First-principles data

Q: What does r²SCAN give for CuPtZn₆ (R-3m)?
A: The interband imaginary permittivity ε″ at 0.5 eV is 39, the interband imaginary permittivity ε″ at 0.75 eV is 29, the interband imaginary permittivity ε″ at 1 eV is 12, the interband imaginary permittivity ε″ at 1.25 eV is 10, the interband imaginary permittivity ε″ at 1.5 eV is 12 and the interband imaginary permittivity ε″ at 2 eV is 19.

Task: estimate the r²SCAN result for Au₂La₃Pt (Immm).
Answer: interband imaginary permittivity ε″ at 3 eV 3.8 and interband imaginary permittivity ε″ at 5 eV 4.6

Q: What does r²SCAN give for Au₂CNNb₄ (P-3m1)?
A: The interband imaginary permittivity ε″ at 0.5 eV is 46, the interband imaginary permittivity ε″ at 0.75 eV is 26, the interband imaginary permittivity ε″ at 1 eV is 24, the interband imaginary permittivity ε″ at 1.25 eV is 27, the interband imaginary permittivity ε″ at 1.5 eV is 31 and the interband imaginary permittivity ε″ at 2 eV is 24.

Task: estimate the r²SCAN result for FeGaSc (Imma).
Answer: interband imaginary permittivity ε″ at 3 eV 11 and interband imaginary permittivity ε″ at 5 eV 8.1

Q: What does r²SCAN give for AlB₂Y₂ (Cmmm)?
A: The interband imaginary permittivity ε″ at 3 eV is 17 and the interband imaginary permittivity ε″ at 5 eV is 6.4.

Q: What does r²SCAN give for PtVS2 (R-3m)?
A: The interband imaginary permittivity ε″ at 3 eV is 11 and the interband imaginary permittivity ε″ at 5 eV is 9.4.

Q: What does r²SCAN give for AlIrMnPd (I-4m2)?
A: The interband imaginary permittivity ε″ at 3 eV is 14 and the interband imaginary permittivity ε″ at 5 eV is 7.5.

Task: estimate the r²SCAN result for Hf2PtCu (P21/m).
Answer: interband imaginary permittivity ε″ at 0.5 eV 57, interband imaginary permittivity ε″ at 0.75 eV 43, interband imaginary permittivity ε″ at 1 eV 39, interband imaginary permittivity ε″ at 1.25 eV 30, interband imaginary permittivity ε″ at 1.5 eV 26 and interband imaginary permittivity ε″ at 2 eV 19

Q: What does r²SCAN give for Ca₂InNSb (P4/mmm)?
A: The interband imaginary permittivity ε″ at 0.5 eV is 2.3, the interband imaginary permittivity ε″ at 0.75 eV is 3.9, the interband imaginary permittivity ε″ at 1 eV is 6.6, the interband imaginary permittivity ε″ at 1.25 eV is 11, the interband imaginary permittivity ε″ at 1.5 eV is 9.7 and the interband imaginary permittivity ε″ at 2 eV is 12.

Task: estimate the r²SCAN result for MoRh2Cu (Pmmn).
Answer: interband imaginary permittivity ε″ at 0.5 eV 86, interband imaginary permittivity ε″ at 0.75 eV 67, interband imaginary permittivity ε″ at 1 eV 49, interband imaginary permittivity ε″ at 1.25 eV 44, interband imaginary permittivity ε″ at 1.5 eV 37 and interband imaginary permittivity ε″ at 2 eV 40

Task: estimate the r²SCAN result for Ga₂MgY₂ (P4/mbm).
Answer: interband imaginary permittivity ε″ at 0.5 eV 76, interband imaginary permittivity ε″ at 0.75 eV 47, interband imaginary permittivity ε″ at 1 eV 28, interband imaginary permittivity ε″ at 1.25 eV 19, interband imaginary permittivity ε″ at 1.5 eV 10 and interband imaginary permittivity ε″ at 2 eV 16

Q: What does r²SCAN give for B₄Mo₃Ta₃ (Amm2)?
A: The interband imaginary permittivity ε″ at 3 eV is 20 and the interband imaginary permittivity ε″ at 5 eV is 14.

Q: What does r²SCAN give for In₁₃Pd₆Yb₂ (C2/m)?
A: The interband imaginary permittivity ε″ at 0.5 eV is 101, the interband imaginary permittivity ε″ at 0.75 eV is 61, the interband imaginary permittivity ε″ at 1 eV is 50, the interband imaginary permittivity ε″ at 1.25 eV is 40, the interband imaginary permittivity ε″ at 1.5 eV is 33 and the interband imaginary permittivity ε″ at 2 eV is 23.

Task: estimate the r²SCAN result for Ba2Pd4Sn3Sb (P-4m2).
Answer: interband imaginary permittivity ε″ at 3 eV 6.8 and interband imaginary permittivity ε″ at 5 eV 6.6

Q: What does r²SCAN give for AgZnIn (P4/nmm)?
A: The interband imaginary permittivity ε″ at 3 eV is 8.5 and the interband imaginary permittivity ε″ at 5 eV is 1.5.

Task: estimate the r²SCAN result for IrSr₂ (C2/m).
Answer: interband imaginary permittivity ε″ at 3 eV 9.4 and interband imaginary permittivity ε″ at 5 eV 4.3

Q: What does r²SCAN give for GaPdZr (P-6m2)?
A: The interband imaginary permittivity ε″ at 3 eV is 15 and the interband imaginary permittivity ε″ at 5 eV is 12.

Task: estimate the r²SCAN result for Au₂FeZr₆ (P-62m).
Answer: interband imaginary permittivity ε″ at 3 eV 15 and interband imaginary permittivity ε″ at 5 eV 8.2

Task: estimate the r²SCAN result for ScCoGa4 (Cmcm).
Answer: interband imaginary permittivity ε″ at 0.5 eV 55, interband imaginary permittivity ε″ at 0.75 eV 48, interband imaginary permittivity ε″ at 1 eV 38, interband imaginary permittivity ε″ at 1.25 eV 35, interband imaginary permittivity ε″ at 1.5 eV 28 and interband imaginary permittivity ε″ at 2 eV 27

Task: estimate the r2SCAN+rVV10 result for Ba2SrSn2As4 (C2/m).
Answer: interband imaginary permittivity ε″ at 0.5 eV 2.7, interband imaginary permittivity ε″ at 0.75 eV 5.2, interband imaginary permittivity ε″ at 1 eV 6.4, interband imaginary permittivity ε″ at 1.25 eV 6.9, interband imaginary permittivity ε″ at 1.5 eV 8.9 and interband imaginary permittivity ε″ at 2 eV 10

Task: estimate the r²SCAN result for Au₄GeSr₂Zn₃ (P-4m2).
Answer: interband imaginary permittivity ε″ at 0.5 eV 89, interband imaginary permittivity ε″ at 0.75 eV 64, interband imaginary permittivity ε″ at 1 eV 44, interband imaginary permittivity ε″ at 1.25 eV 37, interband imaginary permittivity ε″ at 1.5 eV 35 and interband imaginary permittivity ε″ at 2 eV 18

Q: What does r²SCAN give for BaGa₂Mg (P2₁/m)?
A: The interband imaginary permittivity ε″ at 0.5 eV is 24, the interband imaginary permittivity ε″ at 0.75 eV is 26, the interband imaginary permittivity ε″ at 1 eV is 17, the interband imaginary permittivity ε″ at 1.25 eV is 19, the interband imaginary permittivity ε″ at 1.5 eV is 25 and the interband imaginary permittivity ε″ at 2 eV is 16.

Task: estimate the r²SCAN result for LaRh2P2 (P4/nmm).
Answer: interband imaginary permittivity ε″ at 0.5 eV 51, interband imaginary permittivity ε″ at 0.75 eV 34, interband imaginary permittivity ε″ at 1 eV 22, interband imaginary permittivity ε″ at 1.25 eV 19, interband imaginary permittivity ε″ at 1.5 eV 22 and interband imaginary permittivity ε″ at 2 eV 16

Q: What does r²SCAN give for Au₁₁BaGa (C2/m)?
A: The interband imaginary permittivity ε″ at 3 eV is 8.9 and the interband imaginary permittivity ε″ at 5 eV is 5.2.

Q: What does r²SCAN give for B2 HfPt (Pm-3m)?
A: The interband imaginary permittivity ε″ at 3 eV is 2.1 and the interband imaginary permittivity ε″ at 5 eV is 19.

Task: estimate the r²SCAN result for Ba₃Pt₄Zn₄ (I-43m).
Answer: interband imaginary permittivity ε″ at 0.5 eV 23, interband imaginary permittivity ε″ at 0.75 eV 26, interband imaginary permittivity ε″ at 1 eV 24, interband imaginary permittivity ε″ at 1.25 eV 14, interband imaginary permittivity ε″ at 1.5 eV 11 and interband imaginary permittivity ε″ at 2 eV 18

Q: What does r²SCAN give for PdPt6Sn (P4/mmm)?
A: The interband imaginary permittivity ε″ at 0.5 eV is 118, the interband imaginary permittivity ε″ at 0.75 eV is 72, the interband imaginary permittivity ε″ at 1 eV is 40, the interband imaginary permittivity ε″ at 1.25 eV is 30, the interband imaginary permittivity ε″ at 1.5 eV is 22 and the interband imaginary permittivity ε″ at 2 eV is 24.

Task: estimate the r²SCAN result for AuMg₂PtSc₂Zn₂ (P-4m2).
Answer: interband imaginary permittivity ε″ at 0.5 eV 40, interband imaginary permittivity ε″ at 0.75 eV 69, interband imaginary permittivity ε″ at 1 eV 34, interband imaginary permittivity ε″ at 1.25 eV 20, interband imaginary permittivity ε″ at 1.5 eV 11 and interband imaginary permittivity ε″ at 2 eV 6.7

Task: estimate the r²SCAN result for AuIr₃Zn₄ (I4/mmm).
Answer: interband imaginary permittivity ε″ at 0.5 eV 43, interband imaginary permittivity ε″ at 0.75 eV 31, interband imaginary permittivity ε″ at 1 eV 26, interband imaginary permittivity ε″ at 1.25 eV 26, interband imaginary permittivity ε″ at 1.5 eV 25 and interband imaginary permittivity ε″ at 2 eV 18

Task: estimate the r²SCAN result for RhRu₃ (P-6m2).
Answer: interband imaginary permittivity ε″ at 3 eV 31 and interband imaginary permittivity ε″ at 5 eV 7.6

Task: estimate the r²SCAN result for Ir₂NiZn₃ (Cmmm).
Answer: interband imaginary permittivity ε″ at 0.5 eV 52, interband imaginary permittivity ε″ at 0.75 eV 26, interband imaginary permittivity ε″ at 1 eV 17, interband imaginary permittivity ε″ at 1.25 eV 15, interband imaginary permittivity ε″ at 1.5 eV 20 and interband imaginary permittivity ε″ at 2 eV 18

Task: estimate the r²SCAN result for La₂Ni₂Zn₁₅ (R-3m).
Answer: interband imaginary permittivity ε″ at 0.5 eV 119, interband imaginary permittivity ε″ at 0.75 eV 76, interband imaginary permittivity ε″ at 1 eV 43, interband imaginary permittivity ε″ at 1.25 eV 34, interband imaginary permittivity ε″ at 1.5 eV 29 and interband imaginary permittivity ε″ at 2 eV 25